First-principles data

| Formula | Space group | Functional | Slope of E$_g$ versus pressure [meV/GPa] | Computed hydrostatic deformation potential of the gap (dE_g/dlnV) [eV] | Computed derivative of the smallest direct gap with respect to ln V [eV] | Bulk modulus (K) [GPa] |
|---|---|---|---|---|---|---|
| orthorhombic NaCdVO$_4$ | Cmcm, orthorhombic | DFT-r2SCAN | 10.8 | -0.98 | -0.98 | 90.8 |